Computed values

r2SCAN+SOC run on Ge1 La2 O8 W1 [#82], negative charge carriers (e⁻) finished: Seebeck coefficient at 300 K (doping 1e+18 per cm³) = -672 μV/K, Seebeck coefficient at 300 K (doping 1e+19 per cm³) = -473 μV/K, Seebeck coefficient at 300 K (doping 1e+20 per cm³) = -275 μV/K, Seebeck coefficient at 300 K (doping 1e+21 per cm³) = -86 μV/K